DFT results

Compound & Space group & Method & Remark & Result & measured \\
\hline
Sc3In2N5 & C2/m & DFT (PBEsol) & doubtful & m_h* (harmonic average over directions) 0.802 m_e & - \\
MoN (molybdenum mononitride) & P63/mmc & DFT (LDA) & doubtful: it includes the strain energy of another functional's geometry & ΔH_f -1.04 eV per atom & MoN (phase not stated): formation enthalpy -70 kJ/mol \\